crystal; space group; method; E − E(I-42m ordering) [meV per atom]
Li2HgSiSe4; Ama2; HSE06; 4.748